Computed values

Formula; Case; Method; Remark; Result
C2/m β-Ga2O3 as a free-standing (-201) film of 6 cation layers; (2×1) cell, 1 × (O replaced by 2 Cl) on each face per 45 Å² cell, indexed on a 12.2 × 3.0 × 5.8 Å cell; r2SCAN+rVV10; not checked against measurements; "layer-resolved ECoN averaged over both slab faces, cation layer 1 from the surface 4.5; layer-resolved ECoN averaged over both slab faces, cation layer 2 from the surface 4.9; layer-resolved ECoN averaged over both slab faces, cation layer 3 from the surface 4.9"
unsupported (100) thin film of fluorite-structured CeO2 (Fm-3m) with 6 cation layers; bare slab subjected to a biaxial strain of +2%; r2SCAN+rVV10; not checked against measurements; "layer-resolved ECoN averaged over both slab faces, cation layer 1 from the surface 5.1; layer-resolved ECoN averaged over both slab faces, cation layer 2 from the surface 7.4; layer-resolved ECoN averaged over both slab faces, cation layer 3 from the surface 7.8"
freestanding (112)-oriented tetragonal HfO2 (P42/nmc) thin film with a thickness of 8 cation layers; orientation given for a 3.6 × 3.6 × 5.2 Å bulk cell, each surface carrying 2 adsorbed H2O per 36 Å²; r2SCAN+rVV10; "not checked against measurements; it may have no barrier to the lower form; only metastable"; layer-resolved ECoN averaged over both slab faces, cation layer 1 from the surface 5.9
free-standing (110) slab of monoclinic (P21/c) Hf0.5Zr0.5O2 with 8 cation layers; Hf and Zr on alternating planes, each surface covered with 3 HCl per 38 Å² cell; r2SCAN+rVV10; "not checked against measurements; sensitive to the arrangement of H"; "effective coordination number (ECoN) of cation layer 1 from the higher-vacuum-level surface 6.6; effective coordination number (ECoN) of cation layer 2 from the higher-vacuum-level surface 6.7; effective coordination number (ECoN) of cation layer 3 from the higher-vacuum-level surface 6.7; effective coordination number (ECoN) of cation layer 4 from the higher-vacuum-level surface 6.7; effective coordination number (ECoN) of cation layer 5 from the higher-vacuum-level surface 6.8; effective coordination number (ECoN) of cation layer 6 from the higher-vacuum-level surface 6.7"
substrate-free alpha-Al2O3 film (R-3c corundum) with (11-20) orientation and 6 layers of cations; both surfaces with 1 × (2 Cl in place of one O) per 36 Å² cell each, indexed to a 4.8 Å × 4.8 Å × 13.0 Å cell; r2SCAN+rVV10; not checked against measurements; "layer-resolved ECoN averaged over both slab faces, cation layer 1 from the surface 4.7; layer-resolved ECoN averaged over both slab faces, cation layer 2 from the surface 5.5; layer-resolved ECoN averaged over both slab faces, cation layer 3 from the surface 5.8"
a free-standing (0001) film of 7 cation layers cut from wurtzite (P63mc) GaN; 2×2 cell, with 3 × (OH⁻ added on the positive face and H⁺ added on the negative face) per 35 Å² cell; r2SCAN+rVV10; not checked against measurements; "effective coordination number in cation layer 1, counted from the positively polarized surface 4.5; effective coordination number in cation layer 2, counted from the positively polarized surface 4.0; effective coordination number in cation layer 3, counted from the positively polarized surface 4.0; effective coordination number in cation layer 4, counted from the positively polarized surface 4.0; effective coordination number in cation layer 5, counted from the positively polarized surface 4.0; effective coordination number in cation layer 6, counted from the positively polarized surface 4.0"
a free-standing (001) film of 10 cation layers cut from rutile (P42/mnm) SnO2; with 1 HF taken up on each face per 23 Å² cell; r2SCAN+rVV10; "not checked against measurements; sensitive to the arrangement of H"; "effective coordination number (ECoN) of cation layer 1 from the higher-vacuum-level surface 4.8; effective coordination number (ECoN) of cation layer 2 from the higher-vacuum-level surface 5.9; effective coordination number (ECoN) of cation layer 3 from the higher-vacuum-level surface 6.0; effective coordination number (ECoN) of cation layer 4 from the higher-vacuum-level surface 6.0; effective coordination number (ECoN) of cation layer 5 from the higher-vacuum-level surface 6.0; effective coordination number (ECoN) of cation layer 6 from the higher-vacuum-level surface 6.0"